When v_O-mediated C_O diffusion in theta-Al₂O₃ (path: the lowest for long-range travel along one line, charge 0) is calculated with PBEsol (remark: depends on the cell's size; not checked against measurements), the migration barrier is 2.89 eV, the migration volume (positive if pressure raises the barrier) is -3.6 Å³, the slope of the migration barrier with tensile biaxial strain in the (001) plane is 661 meV/% and the slope of the migration barrier with tensile strain under uniaxial stress along [100] is 572 meV/%.

When CH₂CHCH(CH₂)O(ads) on Rh(100) is calculated with rev-vdW-DF2, the net Bader charge on the adsorbate is -0.60 e, the work function change on adsorption (one adsorbate per 1.16 nm²) is -0.56 eV and the highest harmonic wavenumber of the adsorbate is 3098 cm-1.